Simulation summary

compound  system  theory  remark  result
O vacancy near the interface of amorphous HfO2 on one-layer MoS2  a-HfO2 side, 5.0 Å from interface 2, site with 3 Hf nearest neighbors  HSE06+D3(BJ)  one site in one model  net spin moment of the cell at charge +1 1 μB; smallest Hf-Hf interatomic distance across the vacant site (charge state +1) 3.56 Å; maximum on-site spin moment from Hirshfeld partitioning, on Hf, charge state +1 0.28 μB
baddeleyite-type HfO2  pair made of Si substituting for Hf and Sn substituting for Hf (Si_Hf–Sn_Hf), charge -1, spin 1/2, about C1 symmetry, nucleus: O with 2 Hf at 2.01 to 2.11 Å and 1 Sn at 2.07 Å, 2.07 Å from the atom with the most spin  DFT-HSE06  this charge is never the stable one  smallest-magnitude principal value of the ¹⁷O hyperfine tensor -44.5 MHz; ¹⁷O principal hyperfine coupling constant (middle by magnitude) -44.6 MHz; largest-magnitude principal value of the ¹⁷O hyperfine tensor -74.2 MHz; core contribution to the ¹⁷O Fermi contact term 7.41 MHz
single Au adatom at a close-packed step of Ir(100)  -  r2SCAN+rVV10  -  first-neighbour Ir distance at the step foot 2.72 Å; Bader charge at the foot of the step -0.10 e; size of the Hirshfeld local spin moment at the step foot 0.00 μB
amorphous indium-zinc oxide (2:1 In:Zn)  O atom (bonded to 3 In and 1 Zn; 2.75 Å from the defect) at interstitial H (charge -1; as a hydroxyl; nearest metals In at 2.4 Å, In at 2.7 Å, In at 2.7 Å, In at 2.8 Å and Zn at 2.8 Å)  LAK on r2SCAN geometries  such values missed their lab check; a learned potential made the glass; the structure isn't a minimum in HSE06; it may ionize in a larger cell; metals trap two of the electrons, and in HSE06 such forms are almost never as stable as charge +1  C_Q (e²qQ/h) of ¹⁷O 1.80 MHz